Simulation summary

monoclinic hafnium oxide [P2₁/c], C–W complex (C_O–W_Hf), net charge -2, oxygen site of coordination number 4, defect symmetry C1
functional: PBEsol at r2SCAN's lattice
carbon–tungsten bond distance in the defect center: 1.994 Å